DFT results

compound  symmetry  functional  g(E_F) [per eV per atom]
Sc6C2AsSe3  C2/m  r2SCAN meta-GGA  0.22
RhNb3Ta4  P4/mmm  r2SCAN meta-GGA  1.00
Ni3Sc2Sr  P4/mmm  r2SCAN meta-GGA  0.67
Al4Co4Y3  I-43m  r2SCAN meta-GGA  0.71
Mn2RhS4  C2/m  r2SCAN meta-GGA  0.19
Sc6NS5  C2/m  r2SCAN meta-GGA  0.45
Ta5RhIr4  P4/mmm  r2SCAN meta-GGA  0.69
Ru2AlO6  P321  r2SCAN meta-GGA  0.17
TiAs2  Pnma  r2SCAN meta-GGA  0.19
In2Au4CaBa  R-3m  r2SCAN meta-GGA  0.49
Cr4Mn5Al  P4/mmm  r2SCAN meta-GGA  0.61
Co3Mn4Cr  P4/mmm  r2SCAN meta-GGA  0.56